DFT (r2SCAN) run on RbCa2Th2Ti4VO16 in P-1 finished: bulk elastic modulus = 114 GPa
r²SCAN+rVV10 run on Sn9PbO20 in #65 finished: bulk elastic modulus = 206 GPa
DFT (r2SCAN) run on Nb15VAl7SiC8 in P3m1 finished: bulk elastic modulus = 188 GPa
DFT (r2SCAN) run on CrGaSiO5 in #58 finished: bulk elastic modulus = 160 GPa
DFT (r2SCAN) run on PtCa3O6 in #148 finished: bulk elastic modulus = 112 GPa
r²SCAN+rVV10 run on GaIn2Os in #136 finished: bulk elastic modulus = 119 GPa
DFT (r2SCAN) run on Cu3TmI3Br3 in #162 finished: bulk elastic modulus = 12 GPa
DFT (r2SCAN) run on HgCd3In5Ga3S16 in R3m finished: bulk elastic modulus = 76 GPa
r²SCAN+U run on Co35BO35N in #6 finished: bulk elastic modulus = 146 GPa
r²SCAN+rVV10 run on Li3BiO3 in R-3 finished: bulk elastic modulus = 30 GPa
DFT (r2SCAN) run on Eu3ClF6 in #176 finished: bulk elastic modulus = 66 GPa
DFT (PBEsol) run on Ta2AlB6 in P6/mmm finished: bulk elastic modulus = 251 GPa